rhombohedral La$_6$MoO$_{12}$ in R$\bar{3}$, rhombohedral, (21$\bar{3}$4) facet, top layer 2 O, then La$_6$MoO$_8$ | r2SCAN | surface energy σ: 0.9 J/m2
triclinic CuWO4 in P-1, (100) surface, ending in half a plane of Cu over 2 O, 2 O, W, W, 2 O, 2 O and 2 Cu | r2SCAN | surface energy σ: 0.8 J/m2
hexagonal Hf$_5$Al$_3$N in P6$_3$/mcm, hexagonal, (10$\bar{1}$0) facet, top layer Al, then Hf | r2SCAN | surface energy σ: 1.9 J/m2
orthorhombic La$_2$SnO$_2$S$_3$ in Pnma, orthorhombic, (001) facet, top layer a half layer of La$_4$S$_6$, then Sn | r2SCAN | surface energy σ: 0.7 J/m2
cubic In$_5$S$_8$ in F$\bar{4}$3m, cubic, (100) facet, top layer 2 S, then In$_2$S$_2$ | r2SCAN | surface energy σ: 0.1 J/m2
monoclinic Na$_3$GeTe$_3$ in P2$_1$/c, monoclinic, (100) facet, top layer Na, then Te | r²SCAN+rVV10 | surface energy σ: 0.3 J/m2
YRh2Si2 in I4/mmm, (101) surface, ending in half a plane of Y over Rh | r2SCAN | surface energy σ: 2.1 J/m2
hcp Ni in P63/mmc, (10-11) surface, ending in Ni over Ni | r2SCAN | surface energy σ: 2.2 J/m2; vs measured: Ni (Fm-3m): mean surface energy = 2.28 J/m² (solid-vapor surface)
tetragonal Pt$_2$PdSn in P4/mmm, tetragonal, (100) facet, top layer a half layer of PtPd, then PtSn | r2SCAN | surface energy σ: 1.9 J/m2
monoclinic magnesium metavanadate in C2/c, monoclinic, (100) facet, top layer O, then O, V and O | r2SCAN | surface energy σ: 0.6 J/m2
rhombohedral FeIn(BO$_3$)$_2$ in R$\bar{3}$, rhombohedral, (01$\bar{1}$2) facet, top layer a half layer of O, then a half layer of B$_2$O$_2$, a half layer of O and FeIn | r²SCAN+U | surface energy σ: 1.1 J/m2
tetragonal Ca$_5$Zn$_2$In in I4/mcm, tetragonal, (101) facet, top layer a half layer of Ca, then Ca and Zn | r2SCAN | surface energy σ: 0.7 J/m2
Ba2InAlSe5 in Cmc21, (010) surface, ending in In over Se | r²SCAN+rVV10 | surface energy σ: 0.6 J/m2
orthorhombic La$_5$V$_3$O$_7$Se$_6$ in Pmmn, orthorhombic, (001) facet, top layer Se, then 2 La | r2SCAN | surface energy σ: 0.6 J/m2
orthorhombic Rh$_2$B in Pnma, orthorhombic, (112) facet, top layer B, then B and Rh | r2SCAN | surface energy σ: 2.0 J/m2
La2(HPO3)3·H2O in C2/c, (100) surface, ending in HO over H | r2SCAN | surface energy σ: 0.3 J/m2
cubic Ti$_3$ZnC in Pm$\bar{3}$m, cubic, (110) facet, top layer a half layer of Ti, then TiZnC | r2SCAN | surface energy σ: 2.6 J/m2
tetragonal cobalt(II) selenide in P4/nmm, tetragonal, (001) facet, top layer Se, then 2 Co | r²SCAN+rVV10 | surface energy σ: 0.2 J/m2
cubic CuNbF$_6$ in Fm$\bar{3}$m, cubic, (100) facet, top layer F, then CuNbF$_4$ | r2SCAN | surface energy σ: 0.1 J/m2
tetragonal MgZnSe$_2$ in I$\bar{4}$2d, tetragonal, (101) facet, top layer a half layer of Se, then Zn | r²SCAN+rVV10 | surface energy σ: 0.9 J/m2
orthorhombic CaYCuS$_3$ in Cmcm, orthorhombic, (011) facet, top layer Cu, then S | r2SCAN | surface energy σ: 0.6 J/m2
tetragonal V$_2$Ru in I4/mmm, tetragonal, (103) facet, top layer V$_2$Ru, then V$_2$Ru | r2SCAN | surface energy σ: 3.0 J/m2
CeSn3 in Pm-3m, (100) surface, ending in half a plane of CeSn over 2 Sn | r2SCAN | surface energy σ: 0.9 J/m2
Y2Ru2O7 in Fd-3m, (110) surface, ending in half a plane of YRu over 2 O | r2SCAN | surface energy σ: 1.6 J/m2
C12H8Hg2I4N6 in P-1, (100) surface, ending in I over H, CH, CH, C, N and Hg | r²SCAN+rVV10 | surface energy σ: 0.2 J/m2
tetragonal Ni$_4$Ir$_3$ in I4/mmm, tetragonal, (101) facet, top layer a half layer of Ni, then a half layer of Ir, a half layer of Ni, Ir, Ni and Ni | r2SCAN | surface energy σ: 2.5 J/m2
monoclinic NaNd$_2$OsO$_6$ in P2$_1$/c, monoclinic, (010) facet, top layer O, then O and Nd | r2SCAN | surface energy σ: 1.4 J/m2
hexagonal nickel selenide in P6$_3$/mmc, hexagonal, (10$\bar{1}$0) facet, top layer Se, then 2 Ni | r2SCAN | surface energy σ: 0.7 J/m2
calcium ferrite (CaFe$_2$O$_4$), (100) facet, top layer Ca, then O | r²SCAN+U | surface energy σ: 1.4 J/m2
monoclinic Ca$_7$NbSi$_2$N$_9$ in P2$_1$/m, monoclinic, (010) facet, top layer a half layer of Ca, then Ca, a half layer of Ca and 2 N | r2SCAN (remark: The ionisation energy lies outside the usual range, so it may be wrong) | surface energy σ: 1.7 J/m2
Mg3BN3 in P4/mmm, (100) surface, ending in half a plane of Mg2N over MgBN2 | r2SCAN | surface energy σ: 1.3 J/m2
orthorhombic Fe$_2$Ni in Cmcm, orthorhombic, (001) facet, top layer Fe$_2$Ni, then Fe$_2$Ni | r2SCAN | surface energy σ: 2.5 J/m2